Computed values

formula; space group; system; experimental value; method; result
La2NiFeO6; R-3; -; -; r2SCAN+U; "density 6.88 g/cm^3; formation energy with respect to competing phases 11 meV atom⁻¹; density of states at the Fermi level 0.12 per eV per atom"
ScNiB; #62; -; -; DFT-r2SCAN; "density 5.28 g/cm^3; formation energy with respect to competing phases 146 meV atom⁻¹; cohesive energy 5.51 eV per atom; density of states at the Fermi level 0.54 per eV per atom"
Ba₂SbCl; #14; -; -; r2SCAN+rVV10; "density 4.58 g/cm^3; formation energy with respect to competing phases 52 meV atom⁻¹; cohesive energy 4.09 eV per atom"
GdMgIr₄; #216; -; -; DFT-r2SCAN; "density 15.25 g/cm^3; formation energy with respect to competing phases 24 meV atom⁻¹; cohesive energy 6.26 eV per atom; density of states at the Fermi level 0.92 per eV per atom"
KFeSi₂O₆; #1; -; KFeSi2O6 (Fe-leucite (tetragonal), I41/a): density = 2.695 g/cm³ (298 K); r2SCAN+U; density 2.76 g/cm^3
KPrP₄O₁₂; #4; -; -; DFT-r2SCAN; "density 3.28 g/cm^3; formation energy with respect to competing phases -16 meV atom⁻¹"
Ag₂Te; #19; -; "Ag2Te (P21/c): cohesive energy = 2.82 eV per atom (heats of formation); Ag2Te (orthorhombic): density = 8.4 g/cm³ (298 K)"; DFT-PBE; "density 8.01 g/cm^3; formation energy with respect to competing phases 2 meV atom⁻¹; cohesive energy 2.55 eV per atom; density of states at the Fermi level 0.01 per eV per atom"
K₂LiNbO₄; #82; -; -; DFT-r2SCAN; "density 3.10 g/cm^3; formation energy with respect to competing phases 26 meV atom⁻¹; cohesive energy 5.08 eV per atom"
Rb₂LiMoCl₆; #187; -; -; DFT-r2SCAN; "density 3.06 g/cm^3; formation energy with respect to competing phases 22 meV atom⁻¹; cohesive energy 3.47 eV per atom"
CsBaNbO4; Cmcm; -; -; DFT-PBE; "density 4.63 g/cm^3; formation energy with respect to competing phases -61 meV atom⁻¹; cohesive energy 5.79 eV per atom"
SrRh₄Sn₂; #140; -; -; DFT-PBE; "density 8.80 g/cm^3; formation energy with respect to competing phases 32 meV atom⁻¹; cohesive energy 4.80 eV per atom; density of states at the Fermi level 1.05 per eV per atom"
Re; #223; non-spin-polarized; "Re (P63/mmc): cohesive energy = 185.4 kcal/mol (298 K); Re (hex, P63/mmc): density = 21 g/cm³"; DFT-PBE; "density 20.37 g/cm^3; cohesive energy 7.67 eV per atom; density of states at the Fermi level 1.28 per eV per atom"